DFT results

Calculations on an O atom (bonded to 2 In and 1 Ga; 3.94 Å from the defect) at an O vacancy (charge 0; the missing O was bonded to 2 In and 2 Ga; nearest metals Ga at 1.8 Å, In at 1.9 Å, Ga at 2.4 Å, In at 2.6 Å and Ga at 3.4 Å) in amorphous InGaZnO$_{4}$ with a low mass density of 5.53 g cm⁻³ with r²SCAN (remark: not checked against measurements; a learned potential made the glass; with the core hole its sign may differ) yield an O 1s XPS binding energy shift (initial-state approximation) referenced to the mean of all O sites in the defect-free film of -0.29 eV and an initial-state contribution to the O 1s binding energy shift, referenced to the same atom with no defect present of -0.18 eV.
With GGA-PBEsol, we obtain for a nitrogen–carbon defect pair (NGe–CGe) in Ge (at the measured lattice, charge -1, C3v symmetry, local vibrational mode: the 3rd highest of 3, shared by the defect's N and C) (remark: the cell may be too small) a harmonic vibrational frequency (64-site supercell, single k-point) of 300 cm-1.